DFT results

An O atom (bonded to 2 In and 1 Ga; 3.97 Å from the defect) at interstitial H (charge -1; as H on metal; nearest metals Ga at 1.6 Å, Zn at 2.0 Å, Zn at 2.4 Å, Ga at 3.1 Å and Zn at 3.1 Å) in a-InGaZnO₄ (cooling rate 3 K/ps) was studied in LAK on r2SCAN geometries (remark: such values missed their lab check; a learned potential made the glass; usually not the lowest form at this charge), where its ¹⁷O quadrupolar coupling constant C_Q equals -4.77 MHz.